Relaxed structures from a DFT study of the reaction La* + TaCl5(g) → [1 Ta in La's place, with 2 Cl adsorbed]* + LaCl3(g) at a top La atom (originally bonded to 6 O) on bare hexagonal La2O3(0001)

They can include metastable forms and reference structures, such as a clean host or a free molecule. Learned potentials proposed many of the starting structures, and made any amorphous part.

A slab (Cl2La35O54Ta), relaxed in r2SCAN+rVV10 with the first 45 atoms held:
92
Lattice="11.7859 0 0 -5.893 10.2069 0 0 0 30" pbc="T T F"
O 1.963 1.134 6
O 5.891 1.134 6
O 9.82 1.134 6
O -0.001 4.536 6
O 3.927 4.536 6
O 7.856 4.536 6
O -1.966 7.938 6
O 1.963 7.938 6
O 5.891 7.938 6
La -0.001 2.267 6.603
La 3.928 2.267 6.603
La 7.856 2.267 6.603
La -1.965 5.67 6.603
La 1.963 5.67 6.603
La 5.892 5.67 6.603
La -3.93 9.072 6.603
La -0.001 9.072 6.603
La 3.928 9.072 6.603
O 3.926 0 8.106
O 7.855 0 8.106
O 11.784 0 8.106
O 1.962 3.402 8.106
O 5.891 3.402 8.106
O 9.819 3.402 8.106
O -0.002 6.805 8.106
O 3.926 6.805 8.106
O 7.855 6.805 8.106
La 1.96 1.131 9.585
La 5.888 1.131 9.585
La 9.817 1.131 9.585
La -0.005 4.533 9.585
La 3.924 4.533 9.585
La 7.853 4.533 9.585
La -1.969 7.936 9.585
La 1.96 7.936 9.585
La 5.888 7.936 9.585
O -0.004 2.265 10.241
O 3.924 2.265 10.241
O 7.853 2.265 10.241
O -1.968 5.668 10.241
O 1.96 5.668 10.241
O 5.889 5.668 10.241
O -3.933 9.07 10.241
O -0.004 9.07 10.241
O 3.924 9.07 10.241
O 2 7.989 11.849
O 3.91 4.506 12.037
O 7.843 4.562 11.965
O 5.892 7.926 11.988
O 5.799 1.114 12.086
O 9.869 1.098 12.131
O -0.017 4.532 12.085
O -1.946 7.9 12.05
O 1.959 1.168 12.422
La 7.824 2.306 12.656
La -2.026 5.622 12.731
La 2.002 5.737 12.703
La 5.885 5.654 12.681
La -3.95 8.994 12.73
La 3.934 9 12.723
La 0.025 9.058 12.68
La -0.068 2.322 12.801
La 3.969 2.335 12.799
O 9.439 3.342 14.25
O 6.093 3.496 14.187
O 4.224 6.57 14.221
O 1.484 7.708 14.24
O 7.733 0.395 14.254
O 5.853 9.78 14.261
O 1.887 4.01 14.382
O 7.776 6.828 14.377
O -1.825 9.727 14.41
O -0.911 6.192 14.77
O 3.944 2.191 15.412
O -0.107 2.178 15.548
La 9.581 1.157 15.611
La 1.905 1.001 15.664
La 5.942 1.05 15.667
La 7.697 4.419 15.726
La 5.854 7.826 15.742
La 3.867 4.599 15.777
La -2.045 7.914 15.836
La 0.152 4.499 15.906
Ta 1.861 7.954 15.988
O 3.495 8.901 16.213
O 7.743 2.22 16.515
O 5.837 5.569 16.472
O -4.005 9.075 16.461
O 1.965 6.191 16.586
O 0.318 8.881 16.563
Cl -2.093 5.475 17.694
Cl 2.072 3.102 17.787

A slab (Cl2La35O54Ta), relaxed in r2SCAN+rVV10 with the first 45 atoms held:
92
Lattice="11.7859 0 0 -5.893 10.2069 0 0 0 30" pbc="T T F"
O 1.963 1.134 6
O 5.891 1.134 6
O 9.82 1.134 6
O -0.001 4.536 6
O 3.927 4.536 6
O 7.856 4.536 6
O -1.966 7.938 6
O 1.963 7.938 6
O 5.891 7.938 6
La -0.001 2.267 6.603
La 3.928 2.267 6.603
La 7.856 2.267 6.603
La -1.965 5.67 6.603
La 1.963 5.67 6.603
La 5.892 5.67 6.603
La -3.93 9.072 6.603
La -0.001 9.072 6.603
La 3.928 9.072 6.603
O 3.926 0 8.106
O 7.855 0 8.106
O 11.784 0 8.106
O 1.962 3.402 8.106
O 5.891 3.402 8.106
O 9.819 3.402 8.106
O -0.002 6.805 8.106
O 3.926 6.805 8.106
O 7.855 6.805 8.106
La 1.96 1.131 9.585
La 5.888 1.131 9.585
La 9.817 1.131 9.585
La -0.005 4.533 9.585
La 3.924 4.533 9.585
La 7.853 4.533 9.585
La -1.969 7.936 9.585
La 1.96 7.936 9.585
La 5.888 7.936 9.585
O -0.004 2.265 10.241
O 3.924 2.265 10.241
O 7.853 2.265 10.241
O -1.968 5.668 10.241
O 1.96 5.668 10.241
O 5.889 5.668 10.241
O -3.933 9.07 10.241
O -0.004 9.07 10.241
O 3.924 9.07 10.241
O 5.896 1.138 11.988
O 9.868 1.189 11.991
O 0.017 4.427 12.002
O 7.816 4.514 11.957
O 1.875 7.957 11.993
O 3.97 4.602 12.074
O 5.881 7.894 12.14
O -1.945 7.998 12.138
O 1.916 1.1 12.264
La 1.901 5.663 12.647
La 3.97 2.283 12.727
La 7.864 2.259 12.689
La -1.968 5.619 12.653
La 5.987 5.623 12.699
La 0.019 9.146 12.739
La 3.833 9.134 12.667
La -0.042 2.266 12.792
La -3.938 8.997 12.797
O 8.057 0.264 14.116
O -3.701 6.517 14.079
O 5.862 3.311 14.215
O 9.673 3.514 14.207
O -0.095 6.399 14.182
O 4.197 0.251 14.257
O 2.166 3.773 14.28
O 3.29 7.142 14.341
O 5.322 9.901 14.369
O -3.917 8.991 15.404
O 0.089 2.278 15.593
La -1.871 7.786 15.587
O 0.488 8.724 15.561
La 3.894 4.516 15.685
La 7.878 4.549 15.652
La -0.035 4.583 15.676
Ta 2.108 7.748 15.712
La 5.9 1.131 15.775
La 9.75 1.1 15.756
La 5.759 8.135 15.835
La 2.127 1.06 15.9
O 5.797 5.831 15.878
O 7.84 2.297 16.369
O 3.958 2.409 16.389
O -1.975 5.671 16.429
O 1.914 6.087 16.543
O 3.348 8.793 16.579
Cl -1.738 9.75 17.713
Cl 0.089 0.022 17.838

A slab (Cl2La35O54Ta), relaxed in r2SCAN+rVV10 with the first 45 atoms held:
92
Lattice="11.7859 0 0 -5.893 10.2069 0 0 0 30" pbc="T T F"
O 1.963 1.134 6
O 5.891 1.134 6
O 9.82 1.134 6
O -0.001 4.536 6
O 3.927 4.536 6
O 7.856 4.536 6
O -1.966 7.938 6
O 1.963 7.938 6
O 5.891 7.938 6
La -0.001 2.267 6.603
La 3.928 2.267 6.603
La 7.856 2.267 6.603
La -1.965 5.67 6.603
La 1.963 5.67 6.603
La 5.892 5.67 6.603
La -3.93 9.072 6.603
La -0.001 9.072 6.603
La 3.928 9.072 6.603
O 3.926 0 8.106
O 7.855 0 8.106
O 11.784 0 8.106
O 1.962 3.402 8.106
O 5.891 3.402 8.106
O 9.819 3.402 8.106
O -0.002 6.805 8.106
O 3.926 6.805 8.106
O 7.855 6.805 8.106
La 1.96 1.131 9.585
La 5.888 1.131 9.585
La 9.817 1.131 9.585
La -0.005 4.533 9.585
La 3.924 4.533 9.585
La 7.853 4.533 9.585
La -1.969 7.936 9.585
La 1.96 7.936 9.585
La 5.888 7.936 9.585
O -0.004 2.265 10.241
O 3.924 2.265 10.241
O 7.853 2.265 10.241
O -1.968 5.668 10.241
O 1.96 5.668 10.241
O 5.889 5.668 10.241
O -3.933 9.07 10.241
O -0.004 9.07 10.241
O 3.924 9.07 10.241
O 1.907 7.965 11.946
O 5.879 1.115 12.021
O 9.879 1.157 12.037
O 0.005 4.467 12.037
O 7.806 4.56 11.978
O -1.961 7.955 12.024
O 3.979 4.566 12.071
O 5.889 7.872 12.072
O 1.937 1.143 12.229
La 3.973 2.281 12.747
La 7.869 2.278 12.664
La -1.971 5.647 12.663
La 5.949 5.633 12.719
La 1.925 5.693 12.671
La -3.924 9.02 12.747
La -0.01 9.075 12.675
La 3.884 9.087 12.671
La -0.04 2.286 12.775
O 6.015 3.206 14.138
O 9.539 3.562 14.139
O -3.704 6.785 14.139
O 8.046 0.117 14.167
O -0.019 6.571 14.167
O -1.823 10.13 14.173
O 3.23 7.203 14.263
O 2.215 3.853 14.373
O 5.619 9.757 14.372
O -0.022 2.275 15.318
La 5.994 1.12 15.586
La 7.883 4.516 15.628
La -1.904 7.848 15.584
Ta 2.071 7.874 15.649
La 9.745 1.064 15.729
La 0.016 4.629 15.729
O 5.737 5.755 15.818
La 3.767 4.467 15.945
La 5.871 8.106 15.943
O 0.403 8.834 15.868
La 1.946 1.143 15.964
O 4.045 2.175 16.203
O -3.792 9.014 16.191
O 7.872 2.267 16.359
O -1.962 5.651 16.362
O 1.912 6.244 16.497
O 3.403 8.824 16.5
Cl 11.615 0.218 17.861
Cl 1.681 3.437 17.863

A slab (Cl2La35O54Ta), relaxed in r2SCAN+rVV10 with the first 45 atoms held:
92
Lattice="11.7859 0 0 -5.893 10.2069 0 0 0 30" pbc="T T F"
O 1.963 1.134 6
O 5.891 1.134 6
O 9.82 1.134 6
O -0.001 4.536 6
O 3.927 4.536 6
O 7.856 4.536 6
O -1.966 7.938 6
O 1.963 7.938 6
O 5.891 7.938 6
La -0.001 2.267 6.603
La 3.928 2.267 6.603
La 7.856 2.267 6.603
La -1.965 5.67 6.603
La 1.963 5.67 6.603
La 5.892 5.67 6.603
La -3.93 9.072 6.603
La -0.001 9.072 6.603
La 3.928 9.072 6.603
O 3.926 0 8.106
O 7.855 0 8.106
O 11.784 0 8.106
O 1.962 3.402 8.106
O 5.891 3.402 8.106
O 9.819 3.402 8.106
O -0.002 6.805 8.106
O 3.926 6.805 8.106
O 7.855 6.805 8.106
La 1.96 1.131 9.585
La 5.888 1.131 9.585
La 9.817 1.131 9.585
La -0.005 4.533 9.585
La 3.924 4.533 9.585
La 7.853 4.533 9.585
La -1.969 7.936 9.585
La 1.96 7.936 9.585
La 5.888 7.936 9.585
O -0.004 2.265 10.241
O 3.924 2.265 10.241
O 7.853 2.265 10.241
O -1.968 5.668 10.241
O 1.96 5.668 10.241
O 5.889 5.668 10.241
O -3.933 9.07 10.241
O -0.004 9.07 10.241
O 3.924 9.07 10.241
O 1.947 7.972 11.934
O 5.832 1.132 12.006
O 7.815 4.58 11.952
O -1.936 7.914 12.043
O 9.88 1.132 12.051
O -0.017 4.512 12.112
O 3.988 4.534 12.057
O 5.873 7.88 12.052
O 1.947 1.147 12.282
La 7.848 2.273 12.66
La -2.035 5.626 12.667
La 5.946 5.64 12.717
La 1.982 5.696 12.66
La 0.024 9.094 12.654
La 3.89 9.068 12.686
La -0.058 2.287 12.792
La 3.976 2.292 12.769
La -3.932 8.994 12.755
O 7.871 0.17 14.076
O 6.032 3.296 14.125
O 9.495 3.501 14.074
O -3.788 6.77 14.078
O -1.777 9.978 14.222
O 0.447 6.847 14.338
O 3.326 7.038 14.278
O 5.701 9.777 14.334
O 2.16 3.888 14.382
O -0.051 2.276 15.347
La 6.02 1.044 15.619
La 7.882 4.498 15.613
Ta 1.943 7.718 15.578
La -1.884 7.931 15.625
La 9.703 1.023 15.698
La 0.127 4.588 15.755
La 1.901 1.083 15.936
La 3.816 4.456 15.91
O 5.785 5.726 15.947
La 5.788 8.074 15.915
O 4.015 2.132 16.033
O 0.412 8.841 16.119
O -1.87 5.653 16.16
O 3.358 8.849 16.212
O -3.816 8.972 16.228
O 7.872 2.253 16.364
O 1.973 6.188 16.597
Cl 11.536 0.168 17.84
Cl 1.748 3.354 17.861
